Calculated properties

## PbZn5S4Se2 [P3m1]
r²SCAN results
E_f: -0.82 eV/atom

## rhombohedral CaPuO4 [#166]
PBEsol+SOC results
magnetic moment: 0.30 Bohr magnetons per atom